Crystal & Case & Method & Remark & E$_{inc}$ (negative = favorable) [eV] \\
\hline
clean Si(001)-2×1 terminated by a monolayer of As & reaction In (adatom) + As (top layer) → In (top layer) + As (adatom) (incorporation of an adatom), 2.36 nm² surface cell & HSE06-D3(BJ)//r2SCAN+rVV10 & not checked against measurements & 0.62 \\